Crystal	Symmetry	Functional	46 component of the elastic stiffness tensor in Voigt notation [GPa]
Y$_{6}$P$_{2}$TeSe$_{3}$	C2/m	r²SCAN	-10.3